First-principles data

Calculations on the K$_4$ZnP$_2$ (11$\bar{2}$0) surface (R$\bar{3}$m) (film 5.6 angstroms in thickness) with DFT (PBE) yield an ionization energy of 1.44 eV.